DFT results

the reaction CH3Cl* → CH3* + Cl* on Mo/Si-terminated tetragonal MoSi2(110)
functional: rev-vdW-DF2
breaking C-Cl bond distance at the TS: 2.70 Å
transition-state imaginary-mode wavenumber with immobile slab atoms, sign dropped: 136 1/cm
total net Bader charge of the adsorbed species in the TS geometry: -0.46 e
ZPE difference between transition state and initial state: -0.15 eV